Simulation summary

Compound	Space group	Method	Result
HfRh5Ge	P4/mmm, no. 123	r2SCAN	Hf 5d projected DOS at the Fermi level (states/eV per Hf atom) 0.46; Rh 4d projected DOS at the Fermi level (states/eV per Rh atom) 0.75; Ge 4s projected DOS at the Fermi level (states/eV per Ge atom) 0.021; Ge 4p projected DOS at the Fermi level (states/eV per Ge atom) 0.29
TiNb4Al	P21/m, no. 11	r2SCAN	Ti 3d projected DOS at the Fermi level (states/eV per Ti atom) 0.95; Nb 4d projected DOS at the Fermi level (states/eV per Nb atom) 1.02; Al 3p projected DOS at the Fermi level (states/eV per Al atom) 0.40
Ta2V4C3P3	C2/c, no. 15	r2SCAN	Ta 5d projected DOS at the Fermi level (states/eV per Ta atom) 0.31; V 3d projected DOS at the Fermi level (states/eV per V atom) 0.96; C 2p projected DOS at the Fermi level (states/eV per C atom) 0.075; P 3p projected DOS at the Fermi level (states/eV per P atom) 0.11
CmAs	Fm-3m, no. 225	r2SCAN+rVV10	N_6d(EF) of curium in states/(eV·Cm atom) 0.081; N_5f(EF) of curium in states/(eV·Cm atom) 0.010; As 4s projected DOS at the Fermi level (states/eV per As atom) 0.001; As 4p projected DOS at the Fermi level (states/eV per As atom) 0.069